1. MoO6TiZn [P21212, orthorhombic]: r2SCANh (remark: without LO-TO splitting) ω_max(Γ) 939 cm⁻¹
2. rock-salt cadmium oxide: HSE06 computed energy gap 0.93 eV; vs measured: optical gap = 2.5 eV (direct)
3. BiCsMg2Se [Cmcm, orthorhombic]: r2SCAN+rVV10 D_calc 4.70 g/cm3, formation energy with respect to competing phases -9 meV/atom, cohesive energy 2.92 eV per atom
4. Al3Au4 [R-3m, rhombohedral]: r²SCAN net magnetic moment μ 0.00 μB/atom
5. CaGeSc [Pnma, orthorhombic]: r²SCAN incompressibility 57 GPa
6. ordered Zr0.75Ti0.25O2 [P21/c, monoclinic]: r2SCAN+rVV10 incompressibility 202 GPa
7. CaScTa2O3N3 [R3]: HSE06 computed smallest direct band-gap energy Eg,dir 3.77 eV, bandgap calculated with spin–orbit coupling (SOC) 3.58 eV, D_calc 7.40 g/cm3, formation energy with respect to competing phases 81 meV/atom
8. Pd7S8 [P-4, tetragonal]: r²SCAN formation energy -0.32 eV per atom
9. ZrNb2WO4(AsO4)4 [I4]: r2SCAN+rVV10 D_calc 5.20 g/cm3, formation energy with respect to competing phases 15 meV/atom, cohesive energy 5.61 eV per atom
10. Ba2FeO6Sc [P63mc, hexagonal]: r2SCAN+U net magnetic moment μ 0.00 μB/atom
11. PtSe6V2 [C2/m, monoclinic]: r2SCAN+rVV10 volume 20.3 Å³/atom
12. Nb3As2Te2 [R3m]: isotropic Eliashberg theory in r2SCAN isotropic Eliashberg Tc 2.5 K
13. ordered Mg0.125Zn0.875Se [F-43m, cubic]: HSE06 bandgap calculated with spin–orbit coupling (SOC) 2.35 eV
14. NdSSbTh [R3m, rhombohedral]: r²SCAN volume 27.9 Å³/atom
15. TiVC2 [R-3m], (10-14) surface: GGA-PBEsol γ_surf 1.65 J m-2
16. ilmenite CoMnO3: r2SCAN+U thermal-conductivity-weighted median phonon mean free path Λ50 at 300 K (Boltzmann transport, r2SCAN with Hubbard U) 66.2 nm, r2SCAN+U BTE 4ph share of heat-carrying phonon scattering at T = 300 K 5.0 %